{"formula": "tungsten hemiboride", "sg": "I4/mcm", "xc": "optB88-vdW", "formation energy [eV atom⁻¹]": -0.23, "experiment": "formation enthalpy = -65.3 kJ/mol, or -0.226 eV/atom (tetragonal C16 CuAl2-type, 298 K)"}
{"formula": "BiKFr2H2F4", "sg": "I4/mmm", "xc": "HSE06", "formation energy [eV atom⁻¹]": -1.74}